Computed values

crystal  symmetry  system  theory  remark  result
aqueous-phase water attack that cleaves the Si-C bond of a low-k carbon-doped oxide model (the SiF₃-CH₃ cluster)  -  6 further explicit waters, in pure water, associative path  LC-ωPBE-D3(BJ)/SMD//B3LYP-D4  this method missed its lab check; in ωB97M-V/SMD it lies below a neighboring minimum, so is no barrier from that side  Gibbs energy of the second transition state relative to the separated reactants (2 H transfers, 25 °C) 26.2 kJ/mol
TiN  Fm-3m  Be diffusion via vacancies, on Ti's site, paired with a vacancy of Ti  optB86b-vdW on r²SCAN geometries  not checked against measurements; activation energies built on it missed their lab check  migration barrier (in all three dimensions) 3.06 eV; top of the highest hop in which the guest moves (above the lowest guest-vacancy pair) 3.06 eV
AlN  -  Hg substitutional on Al, charge +1, spin 1, about Cs symmetry, nucleus: Al with 4 N at 1.87 to 1.90 Å, 3.84 Å from the atom with the most spin, mean of 2 alike  DD-PBE0 on HSE06 geometries  -  quadrupole coupling eQVzz/h of ²⁷Al -3.03 MHz; net spin on the atom (in its Voronoi cell) 0.004 electrons
substitutional S on the O site near the interface of amorphous HfO₂ on monolayer MoS₂  -  1.2 Å into the amorphous HfO2 from interface 1, at a site bonded to 3 Hf, Fermi level at the VBM of monolayer MoS2, against orthorhombic S8 and O2 molecules  r²SCAN+rVV10  one site in one model; not checked against measurements  formation energy (charge 0) 2.77 eV
GaN  -  Na interstitial, charge +1  DFT-PBEsol  -  distance from Na to Ga (the 4th to 6th nearest Ga) 2.55 Å; stretching force constant between Na and Ga (the 4th to 6th nearest Ga) 3.7 eV/Å²
wurtzite-phase ZnO (10-10) surface without adsorbates  -  etch step (*Cl)2(*O)2(*OH)Zn → the surface without it + ZnCl2(g) (ZnCl2 leaving; once the site has reacted with 2 HCl), 1.34 nm² cell  HSE06-D3(BJ)//r²SCAN+rVV10  not checked against measurements; a higher saddle may lie on the way; the products lie above the transition state; the saddle covers only part of the step; the saddle may be that of another motion  activation barrier 1.22 eV; overall barrier (largest rise from any state to a later one, desorption included) 3.37 eV
aqueous cleavage of the Y-O bond of Y(OH)₂(H₂O)-OSi(OH)₃ (a cluster model of a silicate of Y) by acid hydrolysis with H₃O⁺  -  3 further explicit waters, etchant at 1 mol/L, hydrolysis  ωB97M-V/C-PCM//B3LYP-D4  this method missed its lab check; includes the metal's uptake of water; the metal may hold too few waters; forms with a further bridge, which can be much lower, were left out  Gibbs energy of the product complex relative to the separated reactants (25 °C) -119.4 kJ/mol
amorphous In-Ga-Zn oxide (In:Ga:Zn = 1:1:2)  -  Ga atom (neighbours O at 1.87, 1.91 and 1.91 Å; nearest metal Zn at 2.89 Å; 3.44 Å from the defect) with the most spin in its sphere at an O vacancy holding one H (charge 0; as H on metal; the missing O was bonded to 2 Ga and 1 Zn; nearest metals Ga at 1.5 Å, Zn at 2.0 Å, In at 3.0 Å, Zn at 3.2 Å and Zn at 3.3 Å)  LAK on r²SCAN geometries  a learned potential made the glass; this form is never the stable one in HSE06  net s spin on the atom (in its PAW sphere) 0.175 electrons; net p spin on the atom (in its PAW sphere) 0.118 electrons; net d spin on the atom (in its PAW sphere) 0.003 electrons
a-InGaZnO (In:Ga:Zn = 1:3:2)  -  O atom (neighbours Ga at 1.86 Å (which has 4 O), Ga at 1.92 Å (5 O), In at 2.13 Å (5 O)), defect-free, quenched sample 7, 1 eV broadening, energy scale calibrated to ZnO's measured peak  r²SCAN with a full core hole  not checked against measurements; a learned potential made the glass  peak cross-section of the O K-edge absorption (1st of 2 peaks) 1.71 Mb; peak cross-section of the O K-edge absorption (2nd of 2 peaks) 0.34 Mb
cyclo[CH₂CH₂CH₂CH₂CH](ads) on RuAl(110), Al/Ru-terminated  -  -  RPBE//rev-vdW-DF2  the same calculation in rev-vdW-DF2 missed its lab check  formation energy (against CH4(g) and H2(g)) 4.96 eV
otherwise H-covered Si(001)-2×1  -  band of the Si-O stretch of OH bonded to Si (mixed with the bend of OH bonded to Si; motion of the slab's own bonds; the higher in wavenumber of 2 such; one mode per cell) at the reacting site after the step H2O(g) → OH* + H* (at the two atoms of one dimer (bare Si and bare Ge)), 2.4 nm² cell  rev-vdW-DF2  the product may have lower forms  harmonic wavenumber 851 cm-1
Si2H6 adsorbed on Ir(111) precovered with 2.5 Me-amd per nm²  -  1.61 nm² cell, Me-amd: N,N'-dimethylacetamidinate  RPBE//rev-vdW-DF2  the same calculation in rev-vdW-DF2 missed its lab check on clean surfaces; it may split as it lands  adsorption energy (negative if bound) 0.37 eV
diffusion of the interstitial B along the Σ11 (113)[1-10] symmetric tilt grain boundary in fluorite NiSi2  -  -  RPBE  not checked against measurements; some host atoms leave their sites in the lowest form  segregation energy from the same defect in bulk NiSi2 (negative if bound) -2.65 eV
ordered In₀.₁₂₅Al₀.₈₇₅N  Cm  Mn interstitial, an ordered alloy  DD-RSH-CAM  a lower state may be missing; this method missed its lab check on levels  zero phonon line (electron capture at charge +3) 4.86 eV; relaxation energy (electron capture at charge +3) 0.92 eV; mean phonon energy (electron capture at charge +3) 79 meV; lower bound on the Huang Rhys factor (electron capture at charge +3) 11.6; classical barrier to nonradiative capture (electron capture at charge +3) 4.24 eV; emission peak if radiative (electron capture at charge +3) 3.95 eV
clean bixbyite In₂O₃(111) surface  -  etch step Br2(g) → Br (on 1 O) + Br (on 2 In) (Br2 breaking its Br-Br bond), 1.78 nm² cell  transition-state theory on r²SCAN+rVV10  not checked against measurements; a barrierless path may exist; a lower path may exist  log10 of the rate constant of crossing the barrier in s⁻¹ (from the adsorbed state, 25 °C) 9.9; log10 of the rate constant of crossing the barrier in s⁻¹ (from the adsorbed state, 250 °C) 10.9; log10 of the rate constant of crossing the barrier in s⁻¹ (from the adsorbed state, 600 °C) 11.5
rutile GeO₂  -  Ca substitutional on Ge, with the pure elements as reservoirs  rev-vdW-DF2 with HSE06 band edges  not checked against measurements  formation energy with Fermi level in mid gap 1.96 eV; most stable charge with Fermi level in mid gap -2 e
α-cristobalite SiO2(101) with 4.9 single silanols per nm²  -  band of the antisymmetric C-H stretch of CH3 bonded to Ga (4 modes per cell) at the reacting site after the step O-SiMe3* + GaMe3 → O-GaMe2* + SiMe4 (earlier: SiMe3(NMe2) binds at O-H and loses NMe2 as HNMe2), 1.6 nm² cell  r²SCAN+rVV10  such values missed their lab check in r2SCAN+rVV10; the product may have lower forms  harmonic wavenumber of the band's lowest mode 3107 cm-1; harmonic wavenumber of the band's highest mode 3127 cm-1; harmonic wavenumber (as seen by a field normal to the surface) 3116 cm-1; harmonic wavenumber (as seen by a field parallel to the surface) 3110 cm-1
gas-phase dissociative ionization e⁻ + MgCp(SiMe3) → Mg(SiMe3)⁺ + Cp + 2 e⁻  -  -  B2GP-PLYP-D3(BJ)//ωB97X-D3(BJ)  not checked against measurements  thermochemical threshold energy at 0 K 9.36 eV
amorphous Ga-Zn oxide (Ga:Zn = 5:1)  -  O atom (bonded to 2 Ga and 1 Zn; 3.78 Å from the defect) at an O vacancy (charge 0; the missing O was bonded to 2 Ga and 1 Zn; nearest metals Ga at 1.3 Å, Zn at 1.8 Å, Ga at 2.4 Å, Ga at 2.9 Å and Zn at 3.5 Å)  HSE06 on r²SCAN geometries  such values missed their lab check; a learned potential made the glass  quadrupole coupling C_Q of ¹⁷O 5.43 MHz
Ni₂Si  Pnma  Pt in solid solution, rich limits set by the pure elements or spontaneous vacancies, ignoring other compounds  DFT (r2SCAN)  not checked against measurements; this route is in doubt  equilibrium activation energy of diffusion as an interstitial, from its most stable site (Ni-rich) 4.36 eV; equilibrium activation energy of diffusion as an interstitial, from its most stable site (Si-rich) 5.15 eV
4H-SiC  P63mc  C on Si's site next to F on C's site, 4H polytype, charge -3, on the Si site with 4 C at 1.89 to 1.90 Å, atom: F with 1 C at 1.42 Å, part of the defect  HSE06 ΔSCF on r²SCAN geometries  such values missed their lab check, which had only other elements  core-level F 1s binding-energy shift (relative to F on C's site at charge +1) -4.19 eV
cubic BAs  F-43m  Mn substitutional on B, net spin 4 μB at charge 0 and 5 μB at charge -1  HISS  such values missed their lab check  relaxation energy (charge 0, from the geometry of charge -1) 0.11 eV; Huang Rhys factor (charge 0, from the geometry of charge -1) 4.6; effective phonon energy (charge 0, along the 0/-1 configuration coordinate) 23 meV; relaxation energy (charge -1, from the geometry of charge 0) 0.11 eV; Huang Rhys factor (charge -1, from the geometry of charge 0) 4.5; effective phonon energy (charge -1, along the 0/-1 configuration coordinate) 24 meV
HfSiO₄ in the amorphous state  -  reaction Si-O + HCl → Si-Cl + H-O of one molecule with one Si-O bond, at one 1.62 Å bond picked as typical, with the attacked Si bonded to 4 O, and the leaving O to 2 Si at an angle of 138° to the bond, at the transition state  r²SCAN+rVV10  a learned potential made the glass; other bonds change too; the attacked bond doesn't fully break  distance from the attacked Si to the leaving O 1.81 Å; distance from the attacked Si to the molecule's Cl 2.50 Å; distance from the molecule's Cl to the transferred H 1.92 Å; distance from the leaving O to the transferred H 1.01 Å
initially bare Ge(100), with buckled dimers (p(2×2)), then modified (added Br: 1.6 per nm²)  -  recoil ejection of GeBr from the surface, kick along the outward normal to the group GeBr as a whole, which has 3 Ge-Ge bonds to the surface and whose Ge lies 2.18 Å below the highest atom, 1.28 nm² cell at 0 K  RPBE on r²SCAN geometries  the same calculation in r2SCAN missed its lab check on differences between elements' cohesive energies  frozen-atom removal energy (to take neutral GeBr far away with every atom frozen) 3.55 eV
H-covered Au(100) at a coverage of 5.9 H atoms/nm², starting from the clean surface  -  removal of one surface atom as Au(g), 1.34 nm² cell  rev-vdW-DF2//r²SCAN+rVV10  not checked against measurements; an upper bound  removal energy (at the easiest site found, with any ligands taken from the surface) 3.96 eV
NbB₂  P6/mmm  Bi substitutional on Nb  PBEsol on r²SCAN geometries  not checked against measurements  solution energy (against bulk Bi and bulk Nb) 8.46 eV
amorphous In-Ga-Zn oxide (In:Ga:Zn = 1:4:1)  -  O atom (bonded to 2 In, 1 Ga and 1 Zn at 1.85 to 2.34 Å), defect-free, quenched sample 5  LAK on r²SCAN geometries  such values missed their lab check; a learned potential made the glass  quadrupole coupling C_Q of ¹⁷O 3.34 MHz
single Ta-for-Ru substitution in the uppermost atomic plane of Ru(10-11)  -  -  rev-vdW-DF2  -  height of Ta above the clean surface's top atoms 0.14 Å; displacement of Ta from the lattice site 0.16 Å; distance from Ta to the nearest Ru 2.62 Å; Bader charge of Ta 1.04 e; largest displacement of a host atom 0.03 Å
non-crystalline In-Ga oxide of metal composition In:Ga = 2:1  -  O atom (bonded to 2 In and 2 Ga; 3.44 Å from the defect) at an O vacancy holding one H (charge -1; as H on metal; the missing O was bonded to 3 In and 1 Ga; nearest metals In at 1.9 Å, Ga at 2.1 Å, In at 2.1 Å, In at 2.6 Å and In at 3.3 Å)  DFT (r2SCAN)  not checked against measurements; a learned potential made the glass; the structure isn't a minimum in HSE06; it may ionize in a larger cell; metals trap two of the electrons, and in HSE06 such forms are almost never as stable as charge +1; without the cell's charged background, about 0.2 eV higher per unit of positive charge; with the core hole its sign may differ  initial-state O 1s binding-energy shift (relative to its element's mean in the defect-free film) -0.07 eV; initial-state O 1s binding-energy shift (relative to the same atom without the defect) -0.10 eV
isolated slab with 8 metal-atom layers built from bulk P42/nmc Hf₀.₅Zr₀.₅O₂ in the (100) orientation  -  indexed on a 3.6 × 3.6 × 5.2 Å cell, Hf and Zr in alternate planes, with 3 × (O added as a peroxide) on each face per 37 Å² cell  r²SCAN+rVV10  not checked against measurements; it may have no barrier to the lower form; only metastable  spacing between cation layers 7 and 8 (counted from the face with the higher vacuum level) 1.739 Å
Al-doped orthorhombic Pbcn HfO₂ with 12.5% of cation sites doped and charge-compensating O vacancies on 3.12% of O sites  -  clamped to the polar phase's (001) plane at 0% biaxial strain, in its own lowest orientation, one quasi-random Hf28Al4O62 cell  r²SCAN+rVV10  -  effective coordination number of Al 4.8; mean bond length of Al 1.876 Å; effective coordination number of Hf 5.7; mean bond length of Hf 2.088 Å; effective coordination number of O 2.8; mean bond length of O 2.056 Å
(111) BaTiO₃/BaZrO₃ perovskite SL  -  2 and 2 cation planes in turn, stress-free  HSE06 on r²SCAN+rVV10 geometries  not checked against measurements  energy relative to 0.5 perovskite BaTiO3 + 0.5 perovskite BaZrO3 44.5 meV per formula unit